Formula & Symmetry & Case & Theory & Distance from In to its nearest atom (at the core) [Å] & Löwdin charge of In (at the core) [e] & Distance of its best site from the core's centre [Å] & Excess Voronoi volume of its best site in the clean core [%] \\
\hline
Mo & Im-3m & In on Mo's site at the 1/2⟨111⟩ 71° mixed dislocation, Burgers vector 1/2⟨111⟩, line along ⟨111⟩, glide plane (110), one defect per 8.1 Å of line & DFT (PBEsol) & 2.76 & -0.80 & 2.3 & 12.4 \\